Simulation summary

formula	symmetry	system	theory	result
MgPt6Pd	Fm-3m	neutral Pt vacancy, 32-atom cell	r2SCAN	density of states within about 0.4 eV of the Fermi level 0.969 states/eV per atom
cubic CmPt<sub>2</sub>	No. 227	neutral point defect V<sub>Pt</sub>, simulation box of 24 atoms	v2-sregTM	density of states within about 0.4 eV of the Fermi level 0.544 states/eV per atom; spin polarisation near the Fermi level 2.59 %; net spin moment of the cell 56.22 μB; largest spin moment on one atom 6.675 μB
trigonal Ga<sub>5</sub>AlN<sub>3</sub>As<sub>3</sub>	No. 157	-	BLYP	density of states within about 0.4 eV of the Fermi level 0.130 states/eV per atom
rhombohedral Mg<sub>2</sub>Au<sub>4</sub>AgAl	No. 166	-	PBEsol	density of states within about 0.4 eV of the Fermi level 0.260 states/eV per atom
tetragonal Ta<sub>2</sub>Si	No. 140	point defect Sn<sub>Si</sub>, substitution level 1/8	PBEsol	density of states within about 0.4 eV of the Fermi level 0.608 states/eV per atom
cubic Ta<sub>2</sub>CrRu	No. 225	-	r2SCAN	density of states within about 0.4 eV of the Fermi level 0.313 states/eV per atom
rhombohedral Ti<sub>2</sub>Te<sub>3</sub>	No. 148	neutral point defect V<sub>Ti</sub> (8-fold site), simulation box of 30 atoms	r2SCAN+SOC	density of states within about 0.4 eV of the Fermi level 0.697 states/eV per atom
L12 Pt<sub>3</sub>Sn	-	point defect Co<sub>Pt</sub>, substitution level 1/24	r2SCAN	density of states within about 0.4 eV of the Fermi level 0.322 states/eV per atom; spin polarisation near the Fermi level -20.62 %; largest spin moment on one atom 2.007 μB